According to GGA-PBE, Bi2Sb2Se3Te3 in Pm has a mean distance from Bi to its 6 nearest neighbours of 3.068 Å.

According to GGA-PBEsol, TaBi2SbO8 in Cm has a mean distance from Bi to its 6 nearest neighbours of 2.398 Å.